Simulation summary

monoclinic Ca2PdGa6 (C2/m, monoclinic) | r²SCAN | color coordinate L*: 84 | CIELAB a*: -1 | b*: 2 | CIELAB chroma C*: 2
cubic CoNiCuGa (F-43m, cubic) | r²SCAN | color coordinate L*: 82 | CIELAB a*: 1 | b*: 11 | CIELAB chroma C*: 11
BaPdSi (P213) | r²SCAN | color coordinate L*: 77 | CIELAB a*: -4 | b*: 2 | CIELAB chroma C*: 5
CsCl-type ScMg | r²SCAN | color coordinate L*: 81 | CIELAB a*: -4 | b*: 1 | CIELAB chroma C*: 5
tetragonal TaNi2Ru (I4/mmm, tetragonal) | r²SCAN | color coordinate L*: 80 | CIELAB a*: 0.00 | b*: -3 | CIELAB chroma C*: 3
monoclinic Sc6BiAs3P2 (C2/m, monoclinic) | r²SCAN | color coordinate L*: 71 | CIELAB a*: 0.00 | b*: 0.00 | CIELAB chroma C*: 1
cubic Ba2YbReO6 (Fm-3m, cubic) | r²SCAN | color coordinate L*: 37 | CIELAB a*: -8 | b*: -10 | CIELAB chroma C*: 13
Rb2CaNpO6 (Fm-3m) | r²SCAN | color coordinate L*: 48 | CIELAB a*: -2 | b*: -14 | CIELAB chroma C*: 15
hexagonal MgIrAl (P-62m, hexagonal) | r²SCAN | color coordinate L*: 83 | CIELAB a*: -3 | b*: 3 | CIELAB chroma C*: 4
tetragonal BaPtIn2Sn (I4mm, tetragonal) | r²SCAN | color coordinate L*: 80 | CIELAB a*: -1 | b*: 5 | CIELAB chroma C*: 5
orthorhombic Ba2CuS3 (Immm, orthorhombic) | r²SCAN+rVV10 | color coordinate L*: 51 | CIELAB a*: -1 | b*: -1 | CIELAB chroma C*: 1
hexagonal YCuAl (P-62m, hexagonal) | r²SCAN | color coordinate L*: 78 | CIELAB a*: 2 | b*: 2 | CIELAB chroma C*: 2